| Crystal | Space group | Case | Method | Result |
|---|---|---|---|---|
| monoclinic ZrO2 | P21/c | Ga on Zr's site, charge -1 | r²SCAN | Ga self-force constant along the softest principal axis 9.8 eV/Å²; Ga self-force constant in the principal direction of intermediate stiffness 11.7 eV/Å²; on-site spring constant k_max of gallium in the direction of greatest stiffness 15.3 eV/Å² |
| gaseous Nb(NH2)4 | - | name: tetraamidoniobium | ωB97M-V without VV10//ωB97X-D3(BJ) | μ_tot 0.00 D |